Computed values

ordered Ta$_{0.5}$Nb$_{0.5}$Cr$_2$ in #186 by WC (remark: doubtful: it includes the strain energy of another functional's geometry) => ΔE$_{mix}$ vs. P63/mmc TaCr$_2$ and P63/mmc NbCr$_2$ 0.006 meV/atom